Relaxed structures from a DFT study of N on O's site next to interstitial Zn in ZnO (P63mc)

They can include metastable forms and reference structures, such as a clean host or a free molecule. Learned potentials proposed many of the starting structures, and made any amorphous part.

A periodic cell (NO149Zn151, charge +1), relaxed in DD-r2SCAN (23.1% exact exchange):
301
Lattice="16.1289 0 0 -8.0644 13.968 0 0 0 15.5288" pbc="T T T"
Zn 3.127 1.797 0.033
Zn 12.858 1.887 0.005
Zn -1.661 4.708 0.003
Zn -3.234 7.444 0.006
Zn 3.23 7.448 0.002
Zn -4.818 10.189 0.005
Zn 8.067 10.26 0.022
Zn 0.002 13.045 0.002
Zn -7.621 13.851 0.894
O 0.025 1.776 1.945
O 6.609 13.088 1.871
O 3.257 1.884 2.023
O 6.457 1.861 1.968
O 9.679 1.864 1.963
O 12.9 1.867 1.976
O -1.606 4.639 1.969
O 1.608 4.645 1.969
O 4.847 4.667 1.967
O 8.065 4.657 1.967
O 11.287 4.657 1.963
O -3.224 7.449 1.975
O 0.003 7.449 1.961
O 6.453 7.449 1.964
O 3.229 7.46 1.972
O 9.678 7.452 1.966
O -1.611 10.245 1.963
O 1.626 10.25 1.961
O 8.067 10.226 1.99
O -4.844 10.258 1.968
O 4.866 10.271 1.966
O -3.237 13.033 1.962
O 0.014 13.035 1.972
O 3.272 13.043 1.962
O -6.523 13.085 2.258
Zn 4.863 0.926 2.602
Zn 8.068 0.932 2.582
Zn 11.279 0.937 2.59
Zn 14.481 0.969 2.641
Zn 0.004 3.698 2.57
Zn 6.453 3.724 2.584
Zn 9.674 3.726 2.584
Zn 12.893 3.738 2.591
Zn 3.245 3.754 2.598
Zn -1.605 6.516 2.583
Zn 1.614 6.519 2.581
Zn 4.84 6.523 2.585
Zn 8.065 6.515 2.584
Zn 11.289 6.518 2.583
Zn -3.222 9.317 2.586
Zn 0.008 9.316 2.572
Zn 3.24 9.327 2.581
Zn 6.447 9.289 2.599
Zn 9.693 9.298 2.606
Zn -4.849 12.118 2.594
Zn -1.61 12.107 2.581
Zn 1.637 12.11 2.578
Zn 4.899 12.135 2.555
Zn 1.723 1.046 2.81
Zn 8.049 11.981 2.776
O 0 3.706 4.54
O -1.607 6.516 4.549
O 1.616 6.517 4.55
O 0.008 9.314 4.541
O 3.24 9.323 4.549
O 1.63 12.109 4.545
O 4.874 12.127 4.521
O 4.841 0.928 4.576
O 8.069 0.932 4.55
O 11.294 0.932 4.555
O 14.517 0.93 4.587
O 3.229 3.73 4.57
O 6.451 3.726 4.554
O 9.678 3.725 4.553
O 12.905 3.725 4.557
O 4.84 6.523 4.554
O 8.064 6.52 4.554
O 11.291 6.517 4.55
O -3.228 9.314 4.554
O 6.457 9.312 4.566
O 9.678 9.315 4.574
O -4.837 12.107 4.577
O -1.611 12.11 4.551
O 1.622 0.96 4.718
O 8.046 12.085 4.692
Zn -0.022 1.881 5.249
Zn 3.273 1.893 5.247
Zn 6.463 1.865 5.173
Zn 9.677 1.864 5.173
Zn 12.89 1.872 5.19
Zn -1.607 4.657 5.167
Zn 1.609 4.657 5.171
Zn 4.846 4.665 5.178
Zn 8.064 4.655 5.172
Zn 11.287 4.657 5.172
Zn -3.223 7.447 5.161
Zn 6.451 7.443 5.179
Zn 9.68 7.441 5.173
Zn 0.004 7.454 5.163
Zn 3.227 7.456 5.165
Zn -4.832 10.246 5.191
Zn -1.605 10.243 5.157
Zn 1.618 10.245 5.162
Zn 8.064 10.201 5.248
Zn 4.846 10.259 5.167
Zn -6.438 13.028 5.228
Zn -3.221 13.032 5.192
Zn 0.01 13.037 5.159
Zn 3.242 13.035 5.162
Zn 6.44 13.051 5.254
O 6.455 1.865 7.141
O 9.677 1.863 7.14
O -1.611 4.654 7.136
O 1.61 4.658 7.141
O 4.839 4.658 7.146
O 8.062 4.655 7.141
O 11.287 4.655 7.139
O -3.227 7.443 7.13
O 6.45 7.449 7.146
O 9.675 7.443 7.14
O 0.002 7.451 7.132
O 3.228 7.452 7.136
O -1.604 10.24 7.125
O 1.616 10.244 7.131
O 4.84 10.251 7.137
O 0.008 13.04 7.129
O 3.236 13.036 7.133
O -0.008 1.867 7.207
O 3.229 1.869 7.202
O 12.9 1.864 7.153
O -4.837 10.245 7.165
O 8.06 10.239 7.204
O -6.448 13.03 7.202
O -3.226 13.034 7.165
O 6.45 13.04 7.21
Zn -1.61 6.521 7.745
Zn -3.21 9.304 7.739
Zn 3.225 9.312 7.75
Zn -1.597 12.099 7.742
Zn 1.616 12.106 7.745
Zn 1.615 0.93 7.796
Zn 4.853 0.934 7.769
Zn 8.065 0.931 7.757
Zn 11.283 0.93 7.757
Zn 14.5 0.942 7.801
Zn 0 3.744 7.78
Zn 3.225 3.743 7.777
Zn 6.451 3.726 7.764
Zn 9.674 3.725 7.759
Zn 12.9 3.732 7.756
Zn 1.614 6.524 7.752
Zn 4.836 6.518 7.763
Zn 8.062 6.514 7.763
Zn 11.291 6.516 7.755
Zn 0.006 9.312 7.752
Zn 6.435 9.302 7.775
Zn 9.683 9.295 7.765
Zn -4.831 12.102 7.799
Zn 4.827 12.099 7.786
Zn 8.069 12.104 7.813
O 4.838 0.945 9.735
O 8.056 0.932 9.727
O 11.278 0.934 9.727
O -0.002 3.74 9.747
O 3.222 3.728 9.743
O 6.445 3.725 9.734
O 9.67 3.726 9.729
O 12.893 3.73 9.725
O -1.61 6.522 9.714
O 1.613 6.523 9.722
O 4.834 6.514 9.733
O 8.057 6.515 9.732
O 11.287 6.518 9.725
O -3.206 9.299 9.707
O 0.005 9.31 9.722
O 3.223 9.31 9.721
O 6.442 9.304 9.743
O 9.667 9.294 9.732
O -1.595 12.095 9.711
O 1.613 12.103 9.716
O 1.604 0.916 9.78
O 14.499 0.938 9.768
O -4.834 12.1 9.787
O 4.829 12.101 9.755
O 8.069 12.11 9.801
Zn -0.009 1.877 10.343
Zn 9.665 1.866 10.346
Zn -1.629 4.667 10.333
Zn 1.619 4.669 10.35
Zn 8.057 4.653 10.348
Zn 11.279 4.658 10.345
Zn -3.224 7.441 10.336
Zn 3.224 7.45 10.343
Zn 0 7.45 10.339
Zn -4.83 10.197 10.296
Zn -1.606 10.239 10.339
Zn 1.613 10.244 10.338
Zn 4.829 10.23 10.349
Zn 8.06 10.22 10.343
Zn 0.006 13.038 10.338
Zn 3.208 13.044 10.34
Zn -3.186 13.052 10.304
Zn 3.225 1.868 10.354
Zn 6.452 1.868 10.358
Zn 12.877 1.877 10.351
Zn 4.836 4.655 10.358
Zn 6.445 7.438 10.354
Zn 9.672 7.432 10.353
Zn -6.442 13.036 10.405
Zn 6.433 13.043 10.352
O -0.041 1.902 12.315
O 3.204 1.859 12.324
O 6.435 1.864 12.327
O 9.658 1.867 12.317
O 12.871 1.877 12.322
O 4.828 4.65 12.329
O -1.646 4.674 12.302
O 1.625 4.667 12.32
O 8.051 4.653 12.318
O 11.271 4.659 12.316
O -3.23 7.432 12.305
O 0 7.45 12.312
O 3.226 7.449 12.314
O 6.443 7.439 12.326
O 9.665 7.438 12.323
O -4.828 10.153 12.266
O -1.614 10.244 12.312
O 1.614 10.244 12.312
O 4.836 10.229 12.32
O 8.056 10.221 12.325
O 0.011 13.045 12.307
O 3.204 13.05 12.31
O 6.417 13.048 12.343
O -3.16 13.064 12.275
O -6.42 12.992 12.439
Zn -4.675 11.997 12.741
Zn 8.048 0.933 12.936
Zn 11.263 0.94 12.935
Zn 14.482 0.96 12.916
Zn 6.444 3.724 12.942
Zn 9.662 3.727 12.933
Zn 12.883 3.74 12.935
Zn -0.017 3.788 12.882
Zn -1.614 6.528 12.932
Zn 1.615 6.529 12.936
Zn 4.829 6.51 12.941
Zn 8.055 6.508 12.939
Zn 11.284 6.517 12.934
Zn -3.202 9.277 12.936
Zn 0.002 9.311 12.928
Zn 3.216 9.304 12.934
Zn 6.439 9.29 12.946
Zn 9.675 9.292 12.937
Zn -1.578 12.103 12.937
Zn 1.604 12.102 12.932
Zn 4.786 12.088 12.892
Zn 7.991 12.067 12.87
Zn 4.821 0.941 12.952
Zn 1.57 1.032 12.986
Zn 3.224 3.72 12.96
Zn -6.235 12.957 14.645
O -4.664 11.974 14.76
O 4.805 0.927 14.922
O 8.044 0.934 14.909
O 11.268 0.935 14.909
O 14.471 0.954 14.906
O 3.214 3.693 14.931
O 6.443 3.722 14.912
O 9.664 3.729 14.905
O 12.886 3.739 14.909
O -0.03 3.858 14.865
O -1.62 6.546 14.901
O 1.619 6.533 14.906
O 4.836 6.512 14.912
O 8.059 6.52 14.91
O 11.279 6.528 14.907
O -3.206 9.289 14.902
O 0.004 9.313 14.898
O 3.222 9.306 14.905
O 6.462 9.324 14.918
O 9.667 9.328 14.91
O -1.589 12.101 14.904
O 1.601 12.102 14.903
O 4.767 12.071 14.875
O 8.063 12.146 14.925
N 1.492 0.858 14.993
Zn -0.043 2.041 15.354
Zn 6.313 13.025 15.388
Zn 6.421 1.86 15.524
Zn 9.65 1.871 15.521
Zn 4.825 4.64 15.524
Zn 1.635 4.68 15.526
Zn 8.05 4.656 15.526
Zn 11.265 4.667 15.522
Zn 6.447 7.447 15.523
Zn 0.002 7.456 15.519
Zn 9.664 7.454 15.524
Zn -1.607 10.24 15.519
Zn 1.611 10.241 15.519
Zn 4.829 10.214 15.525
Zn -3.193 13.037 15.523
Zn 3.183 13.048 15.522

A periodic cell (NO149Zn151, charge +1), relaxed in r2SCAN:
301
Lattice="16.1778 0 0 -8.0889 14.0103 0 0 0 15.6339" pbc="T T T"
Zn 3.135 1.803 0.034
Zn 6.44 1.866 -0.001
Zn 12.892 1.895 0.008
Zn -1.668 4.721 0.007
Zn 1.641 4.693 0.001
Zn 4.839 4.655 -0.001
Zn 8.073 4.67 0
Zn -3.244 7.464 0.009
Zn 3.241 7.472 0.005
Zn -4.833 10.215 0.009
Zn 4.847 10.248 0.001
Zn 8.092 10.29 0.024
Zn 0.005 13.084 0.005
Zn -7.613 13.893 0.9
O 6.621 13.125 1.893
O 0.026 1.786 1.958
O 3.265 1.89 2.03
O 6.475 1.867 1.978
O 9.707 1.869 1.973
O 12.938 1.873 1.985
O -1.611 4.654 1.98
O 1.614 4.66 1.98
O 4.862 4.681 1.977
O 8.089 4.671 1.977
O 11.321 4.671 1.974
O -3.233 7.472 1.985
O 0.003 7.472 1.971
O 3.239 7.483 1.982
O 6.473 7.47 1.975
O 9.707 7.474 1.977
O -4.859 10.288 1.978
O -1.616 10.276 1.973
O 1.631 10.281 1.971
O 4.88 10.302 1.977
O 8.092 10.256 1.998
O -3.247 13.073 1.971
O 0.014 13.074 1.982
O 3.28 13.082 1.973
O -6.542 13.125 2.289
Zn 4.876 0.928 2.623
Zn 8.091 0.935 2.603
Zn 11.312 0.94 2.611
Zn 0.004 3.711 2.59
Zn 6.473 3.735 2.605
Zn 9.702 3.737 2.605
Zn 12.932 3.749 2.612
Zn 3.255 3.767 2.619
Zn -1.61 6.536 2.603
Zn 1.619 6.54 2.602
Zn 4.855 6.543 2.606
Zn 8.089 6.535 2.605
Zn 11.323 6.538 2.604
Zn -3.232 9.345 2.606
Zn 0.008 9.344 2.593
Zn 6.466 9.317 2.62
Zn 9.722 9.326 2.626
Zn 3.25 9.355 2.602
Zn -1.614 12.144 2.602
Zn 1.642 12.147 2.599
Zn -4.861 12.153 2.613
Zn 4.913 12.173 2.577
Zn 14.525 0.972 2.661
Zn 1.728 1.059 2.842
Zn 8.065 12.014 2.8
O 4.886 12.162 4.55
O 4.854 0.931 4.603
O 8.093 0.935 4.578
O 11.327 0.935 4.583
O 14.559 0.934 4.616
O 0 3.72 4.567
O 3.238 3.742 4.598
O 6.47 3.737 4.582
O 9.707 3.736 4.581
O 12.943 3.737 4.585
O -1.612 6.536 4.577
O 1.621 6.537 4.578
O 4.854 6.542 4.582
O 8.088 6.539 4.582
O 11.325 6.537 4.578
O -3.237 9.342 4.582
O 0.007 9.343 4.569
O 6.475 9.34 4.594
O 9.707 9.343 4.602
O 3.248 9.35 4.577
O -4.851 12.142 4.603
O -1.616 12.147 4.578
O 1.633 12.146 4.573
O 8.069 12.122 4.725
O 1.625 0.965 4.755
Zn 6.481 1.87 5.211
Zn 9.705 1.87 5.211
Zn 12.927 1.878 5.228
Zn -1.613 4.672 5.204
Zn 1.613 4.671 5.21
Zn 4.86 4.679 5.217
Zn 8.088 4.67 5.21
Zn 11.321 4.672 5.21
Zn -3.233 7.47 5.199
Zn 0.004 7.477 5.202
Zn 3.236 7.479 5.204
Zn 6.47 7.466 5.217
Zn 9.708 7.463 5.211
Zn -4.847 10.276 5.228
Zn -1.611 10.274 5.194
Zn 1.622 10.276 5.2
Zn 4.86 10.29 5.205
Zn -3.231 13.072 5.229
Zn 0.01 13.076 5.198
Zn 3.25 13.074 5.2
Zn -0.026 1.89 5.289
Zn 3.285 1.901 5.288
Zn 8.088 10.229 5.286
Zn -6.457 13.065 5.264
Zn 6.456 13.091 5.291
O 3.239 1.876 7.25
O 6.474 1.871 7.187
O 9.705 1.869 7.185
O 12.938 1.87 7.198
O -1.617 4.669 7.181
O 1.615 4.672 7.187
O 4.853 4.672 7.192
O 8.085 4.669 7.187
O 11.32 4.669 7.184
O -3.237 7.466 7.175
O 0.002 7.474 7.177
O 3.238 7.474 7.181
O 6.469 7.471 7.192
O 9.704 7.465 7.185
O -4.851 10.275 7.209
O -1.609 10.271 7.17
O 1.621 10.276 7.176
O 4.854 10.282 7.182
O 8.084 10.269 7.249
O -6.468 13.07 7.246
O -3.235 13.073 7.21
O 0.007 13.08 7.175
O 3.244 13.075 7.177
O -0.009 1.873 7.253
O 6.469 13.08 7.254
Zn 4.868 0.936 7.826
Zn 8.089 0.934 7.813
Zn 11.316 0.932 7.813
Zn 6.47 3.737 7.82
Zn 9.702 3.737 7.814
Zn 12.938 3.744 7.811
Zn 0 3.757 7.835
Zn 3.235 3.755 7.834
Zn -1.615 6.541 7.801
Zn 1.619 6.544 7.808
Zn 4.85 6.538 7.819
Zn 8.086 6.534 7.818
Zn 11.325 6.536 7.811
Zn -3.219 9.332 7.794
Zn 0.006 9.34 7.808
Zn 3.234 9.341 7.806
Zn 6.454 9.33 7.831
Zn 9.713 9.323 7.82
Zn -1.602 12.135 7.797
Zn 1.621 12.142 7.801
Zn 4.841 12.136 7.84
Zn 1.619 0.932 7.85
Zn 14.542 0.945 7.855
Zn -4.846 12.139 7.853
Zn 8.093 12.14 7.866
O 1.609 0.919 9.84
O 4.852 0.948 9.799
O 8.08 0.935 9.79
O 11.311 0.937 9.789
O 14.542 0.941 9.829
O 3.231 3.739 9.808
O 6.464 3.737 9.797
O 9.699 3.737 9.791
O 12.931 3.742 9.787
O -0.002 3.751 9.81
O -1.615 6.542 9.778
O 1.618 6.543 9.786
O 4.849 6.534 9.796
O 8.081 6.534 9.795
O 11.321 6.538 9.788
O -3.215 9.327 9.77
O 0.005 9.339 9.785
O 3.233 9.338 9.784
O 6.461 9.332 9.806
O 9.696 9.321 9.794
O -4.847 12.136 9.846
O -1.599 12.132 9.774
O 1.618 12.14 9.779
O 4.844 12.137 9.816
O 8.094 12.145 9.859
Zn -0.01 1.882 10.412
Zn 3.234 1.873 10.427
Zn 6.471 1.874 10.432
Zn 9.694 1.871 10.419
Zn 12.915 1.882 10.422
Zn -1.634 4.681 10.407
Zn 1.623 4.684 10.424
Zn 4.851 4.669 10.432
Zn 8.082 4.667 10.421
Zn 11.313 4.673 10.418
Zn -3.234 7.463 10.409
Zn 0 7.473 10.412
Zn 3.234 7.473 10.417
Zn 6.465 7.461 10.428
Zn 9.701 7.454 10.426
Zn -4.845 10.227 10.366
Zn -1.611 10.27 10.412
Zn 1.618 10.275 10.412
Zn 4.844 10.262 10.423
Zn 8.084 10.251 10.415
Zn -3.195 13.091 10.376
Zn 0.007 13.078 10.411
Zn 3.22 13.083 10.414
Zn 6.454 13.082 10.422
Zn -6.461 13.075 10.475
O -4.843 10.181 12.345
O -0.041 1.906 12.392
O 3.212 1.864 12.405
O 6.454 1.869 12.408
O 9.686 1.873 12.397
O 12.908 1.884 12.4
O -1.651 4.687 12.383
O 1.629 4.68 12.402
O 4.842 4.664 12.41
O 8.074 4.667 12.398
O 11.305 4.673 12.396
O -3.24 7.453 12.385
O 0 7.472 12.392
O 3.236 7.473 12.395
O 6.462 7.462 12.406
O 9.694 7.459 12.403
O -1.619 10.274 12.393
O 1.619 10.275 12.392
O 4.852 10.261 12.402
O 8.081 10.251 12.404
O -3.167 13.105 12.356
O 0.013 13.084 12.387
O 3.216 13.089 12.391
O 6.439 13.089 12.419
O -6.438 13.033 12.511
Zn -4.687 12.032 12.823
Zn 4.835 0.944 13.044
Zn 8.072 0.936 13.027
Zn 11.297 0.943 13.026
Zn 14.524 0.963 13.003
Zn 6.463 3.735 13.033
Zn 9.691 3.738 13.023
Zn -0.017 3.797 12.974
Zn 12.921 3.751 13.025
Zn -1.618 6.547 13.022
Zn 1.62 6.549 13.027
Zn 4.843 6.53 13.032
Zn 8.079 6.527 13.03
Zn 11.318 6.537 13.025
Zn -3.21 9.304 13.027
Zn 0.003 9.34 13.019
Zn 3.226 9.333 13.025
Zn 6.459 9.318 13.037
Zn 9.703 9.32 13.028
Zn -1.581 12.139 13.028
Zn 1.611 12.139 13.023
Zn 4.805 12.126 12.987
Zn 8.018 12.104 12.958
Zn 1.573 1.032 13.073
Zn 3.234 3.731 13.052
Zn -6.242 12.997 14.748
O -4.67 12.004 14.856
O 4.817 0.931 15.021
O 8.067 0.936 15.006
O 11.299 0.939 15.006
O 14.508 0.962 14.998
O 3.224 3.703 15.03
O 6.462 3.733 15.01
O 9.692 3.74 15.002
O 12.923 3.752 15.006
O -0.029 3.867 14.965
O 4.851 6.531 15.01
O 8.083 6.539 15.008
O 11.313 6.547 15.005
O -1.623 6.565 14.998
O 1.624 6.552 15.004
O -3.214 9.315 15
O 0.006 9.341 14.996
O 3.234 9.336 15.004
O 6.482 9.351 15.016
O 9.696 9.354 15.008
O -1.591 12.137 15.001
O 1.609 12.139 15.001
O 4.791 12.112 14.976
O 8.092 12.177 15.019
N 1.502 0.865 15.086
Zn -0.048 2.042 15.461
Zn 6.344 13.072 15.507
Zn 9.677 1.877 15.629
Zn 11.297 4.681 15.63
Zn 0.003 7.478 15.627
Zn 6.466 7.469 15.631
Zn 9.693 7.475 15.632
Zn -1.611 10.271 15.627
Zn 1.617 10.272 15.628
Zn -3.198 13.077 15.63
Zn 3.198 13.088 15.631

A periodic cell (NO149Zn151, charge +2, net moment 1 μB), relaxed in HSEsol:
301
Lattice="16.0773 0 0 -8.0386 13.9233 0 0 0 15.5023" pbc="T T T"
Zn 6.511 1.87 0.011
Zn 9.647 1.867 0.007
Zn 12.797 1.87 0.016
Zn -1.599 4.639 0.033
Zn 4.866 4.666 0.015
Zn -0.025 7.462 0
Zn 3.255 7.477 -0.001
Zn -1.605 10.207 0.002
Zn 4.83 10.211 0.004
Zn -3.178 12.955 0.008
Zn 6.409 12.965 0.005
Zn 1.285 2.596 0.912
O 1.573 4.48 1.871
O -6.423 13.007 1.948
O 3.133 1.893 1.959
O 6.409 1.862 1.969
O 9.644 1.857 1.969
O 12.875 1.86 1.969
O 4.827 4.646 1.974
O 8.038 4.646 1.958
O 11.253 4.644 1.96
O -1.625 4.651 1.989
O -3.22 7.432 1.958
O 0.007 7.392 1.962
O 3.199 7.387 1.958
O 6.432 7.433 1.954
O 9.645 7.433 1.956
O -4.823 10.217 1.956
O -1.604 10.208 1.965
O 1.608 10.198 1.954
O 4.819 10.206 1.966
O 8.042 10.228 1.954
O -3.226 13.014 1.967
O -0.003 12.997 1.957
O 3.22 12.996 1.957
O 6.44 13.015 1.959
O 0.072 1.901 2.205
Zn 4.816 0.935 2.601
Zn 8.035 0.925 2.585
Zn 11.253 0.925 2.587
Zn 14.478 0.938 2.594
Zn 6.449 3.719 2.597
Zn 9.644 3.717 2.581
Zn 12.834 3.712 2.609
Zn -1.629 6.521 2.602
Zn 1.601 6.455 2.566
Zn 4.838 6.513 2.592
Zn 8.042 6.504 2.58
Zn 11.248 6.503 2.58
Zn -3.217 9.286 2.581
Zn 0.005 9.27 2.578
Zn 3.21 9.268 2.577
Zn 6.436 9.288 2.576
Zn 9.645 9.285 2.579
Zn -4.81 12.051 2.595
Zn -1.604 12.067 2.583
Zn 1.608 12.061 2.569
Zn 4.823 12.068 2.582
Zn 8.031 12.066 2.593
Zn 3.273 3.747 2.672
Zn 1.636 0.806 2.803
Zn -0.121 3.792 2.8
O 8.03 0.928 4.544
O 11.258 0.931 4.547
O 9.643 3.715 4.541
O 1.607 6.455 4.519
O 4.822 6.494 4.549
O 8.037 6.499 4.54
O 11.254 6.5 4.542
O -3.217 9.285 4.541
O 0.001 9.267 4.538
O 3.211 9.267 4.536
O 6.433 9.283 4.536
O 9.647 9.288 4.539
O -1.616 12.069 4.543
O 1.605 12.062 4.531
O 4.831 12.068 4.543
O 4.802 0.941 4.551
O 14.478 0.935 4.567
O 3.211 3.715 4.599
O 6.426 3.713 4.554
O 12.866 3.713 4.569
O -1.61 6.493 4.56
O -4.831 12.074 4.552
O 8.047 12.08 4.553
O 1.623 0.914 4.701
O -0.008 3.734 4.698
Zn 3.212 12.991 5.15
Zn 6.431 1.856 5.174
Zn 9.642 1.858 5.156
Zn 12.86 1.852 5.186
Zn 8.041 4.646 5.166
Zn 11.243 4.646 5.166
Zn 4.841 4.652 5.2
Zn -3.224 7.433 5.169
Zn 0.008 7.416 5.165
Zn 3.207 7.417 5.16
Zn 6.434 7.43 5.164
Zn 9.644 7.429 5.161
Zn -4.822 10.206 5.166
Zn -1.604 10.208 5.157
Zn 1.607 10.208 5.153
Zn 4.819 10.204 5.15
Zn 8.037 10.208 5.16
Zn -3.215 12.998 5.175
Zn 0.001 12.991 5.157
Zn 6.428 12.998 5.181
Zn -0.016 1.848 5.252
Zn 3.237 1.867 5.263
Zn 1.622 4.65 5.266
Zn -1.649 4.667 5.251
Zn -6.428 12.953 5.256
O 6.422 1.855 7.136
O 9.639 1.86 7.118
O 8.035 4.643 7.127
O 11.248 4.645 7.127
O -3.217 7.426 7.13
O 0.006 7.42 7.127
O 3.209 7.417 7.123
O 6.429 7.424 7.125
O 9.645 7.427 7.123
O -4.824 10.212 7.128
O -1.609 10.208 7.12
O 1.606 10.208 7.114
O 4.823 10.203 7.113
O 8.038 10.208 7.122
O -3.216 12.999 7.137
O -0.001 12.993 7.119
O 3.209 12.99 7.111
O 6.43 12.999 7.15
O -0.004 1.854 7.218
O 3.214 1.858 7.215
O 12.864 1.853 7.154
O -1.608 4.644 7.201
O 1.61 4.638 7.216
O 4.82 4.639 7.155
O -6.429 12.993 7.204
Zn 8.039 0.924 7.737
Zn 11.237 0.919 7.727
Zn 9.642 3.714 7.743
Zn 4.825 6.505 7.749
Zn 8.039 6.5 7.744
Zn 11.25 6.501 7.747
Zn -3.215 9.283 7.744
Zn 0 9.285 7.735
Zn 3.213 9.281 7.729
Zn 6.429 9.28 7.739
Zn 9.646 9.28 7.744
Zn -1.602 12.062 7.739
Zn 1.604 12.062 7.737
Zn 4.808 12.056 7.725
Zn 1.605 0.925 7.819
Zn 4.837 0.918 7.783
Zn 14.455 0.921 7.795
Zn -0.006 3.713 7.819
Zn 3.232 3.719 7.809
Zn 6.439 3.712 7.754
Zn 12.84 3.715 7.757
Zn -1.61 6.518 7.763
Zn 1.607 6.514 7.779
Zn 8.028 12.049 7.758
Zn -4.806 12.053 7.769
O 8.034 0.923 9.701
O 11.231 0.917 9.691
O 6.436 3.715 9.718
O 9.645 3.714 9.708
O 12.85 3.727 9.719
O -1.61 6.506 9.726
O 1.607 6.505 9.744
O 4.827 6.497 9.714
O 8.04 6.499 9.709
O 11.253 6.501 9.711
O -3.214 9.282 9.708
O 0 9.285 9.7
O 3.211 9.282 9.694
O 6.43 9.28 9.704
O 9.648 9.281 9.709
O 8.041 12.05 9.721
O -4.815 12.059 9.732
O -1.604 12.063 9.704
O 1.603 12.063 9.701
O 4.803 12.055 9.69
O 1.594 0.931 9.812
O 4.824 0.924 9.751
O 14.459 0.924 9.784
O 0.001 3.703 9.809
O 3.225 3.71 9.778
Zn 6.448 1.862 10.325
Zn 9.635 1.858 10.317
Zn 12.809 1.872 10.286
Zn 8.045 4.647 10.329
Zn -1.634 4.659 10.33
Zn 1.624 4.659 10.346
Zn 4.848 4.653 10.345
Zn 11.238 4.652 10.334
Zn -3.224 7.432 10.333
Zn -0.01 7.443 10.328
Zn 3.231 7.44 10.319
Zn 6.437 7.428 10.326
Zn 9.645 7.425 10.326
Zn -4.821 10.194 10.331
Zn -1.606 10.209 10.32
Zn 1.607 10.21 10.317
Zn 4.819 10.201 10.314
Zn 8.038 10.189 10.332
Zn 6.415 12.947 10.288
Zn -6.43 12.959 10.324
Zn -3.202 12.978 10.332
Zn 0.002 12.993 10.319
Zn 3.205 12.99 10.318
Zn -0.021 1.849 10.385
Zn 3.232 1.853 10.355
O 6.445 1.869 12.291
O 9.628 1.868 12.282
O 12.782 1.89 12.253
O 4.839 4.644 12.316
O 8.044 4.648 12.295
O -1.622 4.651 12.311
O 1.642 4.667 12.338
O 11.248 4.651 12.3
O -3.22 7.427 12.299
O -0.015 7.435 12.295
O 3.242 7.44 12.285
O 6.439 7.427 12.293
O 9.648 7.428 12.292
O -4.821 10.199 12.298
O -1.609 10.208 12.287
O 1.608 10.209 12.285
O 4.825 10.195 12.279
O 8.042 10.2 12.299
O 6.419 12.921 12.257
O -6.428 12.965 12.308
O -3.21 12.979 12.299
O 0.001 12.995 12.287
O 3.216 12.997 12.287
O 3.225 1.845 12.363
O -0.039 1.838 12.472
Zn 14.271 0.823 12.743
Zn 0.006 3.815 12.847
Zn 1.664 0.861 12.853
Zn 4.883 0.901 12.884
Zn 8.044 0.923 12.908
Zn 11.203 0.924 12.913
Zn 3.252 3.723 12.917
Zn 6.454 3.718 12.919
Zn 9.646 3.716 12.913
Zn 12.84 3.724 12.921
Zn -1.621 6.519 12.924
Zn 4.839 6.509 12.914
Zn 8.046 6.502 12.91
Zn 11.248 6.505 12.915
Zn 1.619 6.569 12.861
Zn -3.209 9.28 12.913
Zn -0.001 9.297 12.908
Zn 3.216 9.294 12.906
Zn 6.43 9.278 12.91
Zn 9.649 9.274 12.914
Zn -4.801 12.038 12.913
Zn 4.793 12.031 12.912
Zn 8.03 12.04 12.913
Zn -1.591 12.055 12.91
Zn 1.606 12.065 12.903
Zn -0.194 1.751 14.63
O 14.284 0.848 14.757
O 1.617 6.61 14.84
O 4.943 0.882 14.857
O 8.066 0.92 14.872
O 11.228 0.924 14.874
O 0.062 3.7 14.916
O 3.229 3.707 14.911
O 6.442 3.716 14.888
O 9.658 3.718 14.881
O 12.888 3.714 14.888
O -1.596 6.48 14.891
O 4.829 6.505 14.884
O 8.045 6.506 14.876
O 11.258 6.502 14.881
O -3.21 9.281 14.88
O 0 9.295 14.874
O 3.224 9.305 14.871
O 6.443 9.3 14.878
O 9.649 9.297 14.88
O -4.813 12.08 14.883
O -1.588 12.053 14.875
O 1.613 12.065 14.868
O 4.814 12.054 14.873
O 8.061 12.115 14.883
N 1.611 1.09 14.996
Zn 1.685 4.824 15.363
Zn 3.446 1.82 15.456
Zn 8.058 4.657 15.497
Zn 11.262 4.65 15.498
Zn -3.214 7.424 15.497
Zn 6.448 7.442 15.494
Zn 9.651 7.435 15.496
Zn -4.816 10.204 15.496
Zn 1.61 10.218 15.493
Zn 8.048 10.227 15.494
Zn -6.398 12.998 15.498
Zn 0.014 12.99 15.495
Zn 3.212 12.993 15.495
